Calculated properties

When a surface O atom (bonded to H and Al, and to Si of the adsorbate; donating 2 H bonds to O; 0.3 Å above the adsorbate-free surface's top heavy atom) beside intact adsorbed SiH2I2 on hydroxylated α-Al2O3 (0001) facet with bridge-bonded OH at a surface concentration of 15.3/nm² (areal coverage of 0.73 per square nanometer) is calculated with r²SCAN+rVV10, the O–H bond length is 1.00 Å, the O–Al bond length is 1.96 Å, the O(surface)-Si(adsorbate) bond distance is 1.76 Å and the shortest H···O distance as hydrogen-bond donor is 1.93 Å.
When a surface O atom (bonded to H and Si, and to Al of the adsorbate; 0.1 Å below the adsorbate-free surface's top heavy atom) beside the adsorbed product of the step O-AlEt2* + NH3 → O-AlEt(NH2)* + C2H6 (earlier: AlEt3 monomer binds at O-H and loses Et as C2H6) on α-cristobalite SiO2(101) with 4.9 single silanols per nm² (coverage 0.61 per nm²) is calculated with r²SCAN+rVV10 (remark: the product may have lower forms), the O–H bond length is 0.97 Å, the O–Si bond length is 1.69 Å and the O(surface)-Al(adsorbate) bond distance is 1.99 Å.